Calculated properties

We ran HISS on W replacing Ga, plus added H, near the interface of an amorphous HfO$_{2}$ layer on amorphous InGaZnO$_{4}$ (1.4 Å deep in a-InGaZnO$_{4}$, measured from interface 1) (remark: one site in one model; not checked against measurements) and found that its energy required to remove the H atom to a free neutral atom at fixed defect charge +1 is 3.54 eV and its energy required to remove the H atom to a free neutral atom at fixed defect charge 0 is 3.50 eV.